We ran HISS on oxygen vacancy near the a-HfO2/a-InGaZn4O7 interface (1.8 Å into the amorphous HfO2 from interface 1, at a site bonded to 3 Hf) (remark: one site in one model; shallow levels aren't counted; the defect moves or rebonds away from this site; a lower structure may be missing) and found that its stable charge state q for any E_F in the a-InGaZn4O7 gap is 2 e.
We ran HSE06 hybrid DFT on oxygen vacancy near the a-Al2O3/a-InGaZn4O7 interface (5.1 Å into the amorphous Al2O3 from interface 2, at a site bonded to 3 Al) (remark: one site in one model; shallow levels aren't counted; a lower structure may be missing) and found that its stable charge state q for any E_F in the a-InGaZn4O7 gap is 2 e.